DFT results

Q: What does r2SCAN-L give for BaIrRhB2 (barium iridium rhodium boride) (space group I-4m2, No. 119)?
A: The heat of formation is -0.56 eV atom⁻¹.

Q: What does MS-PBEl give for TiTaW2 intermetallic (space group Pmmm, No. 47)?
A: The heat of formation is -0.01 eV atom⁻¹.

Task: estimate the PET-OMAD-S (machine-learned potential) result for InGa2Sb3 (space group I-4m2).
Answer: heat of formation -0.10 eV atom⁻¹

Task: estimate the r2SCAN result for BaInSb (barium indium antimonide) (space group P3m1, No. 156).
Answer: heat of formation -0.85 eV atom⁻¹

Task: estimate the HSE06 result for Ir7Cu intermetallic (space group Fm-3m, No. 225) (remark: doubtful: it includes the strain energy of another functional's geometry).
Answer: heat of formation 0.08 eV atom⁻¹

In the lab, Zr3Si (P42/n) shows a formation enthalpy of -52 kcal/mol (single crystal, 298.15 K).
Task: estimate the SevenNet-l3i5 (machine-learned potential) result for Zr3Si (zirconium silicide) (space group Pm-3n, No. 223).
Answer: heat of formation -0.47 eV atom⁻¹

Task: estimate the mBEEF result for Sn6S2SeTe3 (space group C2/m, No. 12) (remark: doubtful: it includes the strain energy of another functional's geometry).
Answer: heat of formation -0.25 eV atom⁻¹

Q: What does RPA@PBEsol give for TiCoNiAl (space group F-43m) (remark: doubtful: it includes the strain energy of another functional's geometry)?
A: The heat of formation is -0.55 eV atom⁻¹.

Task: estimate the r2SCAN result for CaNiGe (calcium nickel germanide) (space group P4/nmm, No. 129).
Answer: heat of formation -0.56 eV atom⁻¹

Q: What does HSE06 give for VW2Si2Ge (space group Cmmm, No. 65) (remark: doubtful: it includes the strain energy of another functional's geometry)?
A: The heat of formation is 0.16 eV atom⁻¹.

Q: What does PBEsol give for PbS2 (lead sulfide) (space group I4/mcm, No. 140)?
A: The heat of formation is -0.35 eV atom⁻¹.

Task: estimate the SCAN result for V4LiCuC2 (vanadium lithium copper carbide) (space group P-6m2, No. 187) (remark: doubtful: it includes the strain energy of another functional's geometry).
Answer: heat of formation -0.21 eV atom⁻¹

Q: What does HSE06 give for TaW intermetallic (space group Cmme, No. 67)?
A: The heat of formation is -0.04 eV atom⁻¹.

Q: What does PET-OMat-S (machine-learned potential) give for Ca2LaNi (space group P4mm)?
A: The heat of formation is -0.08 eV atom⁻¹.

Task: estimate the mBEEF result for LiCaAs (lithium calcium arsenide) (space group P4/nmm, No. 129).
Answer: heat of formation -0.79 eV atom⁻¹

Task: estimate the PBEsol result for Rb2LiSbCl6 (space group Fm-3m).
Answer: heat of formation -1.57 eV atom⁻¹